Computed values

1. MgTlInZnF$_{6}$ (space group F-43m): vdW-DF2 volume 14.9 Å^3/atom
2. Cs$_{2}$CoS$_{2}$F (space group P-3m1), uniaxial [0001] strain of +2.25%: LDA+U volume 20.5 Å^3/atom